Computed values

Within DFT-PBEsol, a defect pair of the O interstitial and the Ca vacancy in orthorhombic calcium silicide (CaSi) in Cmcm (in a hole beside the vacant site) (remark: not checked against measurements) is found to have a formation energy relative to that of another arrangement of the same pair of -0.45 eV, a relative formation energy of O (most stable site = 0) under extreme Ca-rich conditions, at which a native defect forms at no energy cost of 3.21 eV, a relative formation energy of O (most stable site = 0) under extreme Si-rich conditions, at which a native defect forms at no energy cost of 0.39 eV and a relative formation energy of O (most stable site = 0) at chemical potentials midway between the two limits of 1.66 eV.